{"compound": "Ge(100)(2×1) with two H atoms per dimer (one on each Ge)", "system": "etch step (*Ge)2(*GeH)GeF + HF(g) + NH3(g) → (*Ge)2GeF2 + *GeH2 + NH3(g) (HF breaking the Ge-Ge dimer bond, with NH3 as the proton's relay), cell area 1.28 nm²", "method": "HSE06-D3(BJ)//r²SCAN+rVV10", "remark": "not checked against measurements", "coadsorption energy E_coads of both reactant molecules (negative = bound) [eV]": -1.00, "reaction energy from separated reactants to separated products [eV]": -0.50, "energy of reaction from infinitely separated reactants to surface-bound products prior to desorption [eV]": -0.76, "E_des of the gaseous product [eV]": 0.26}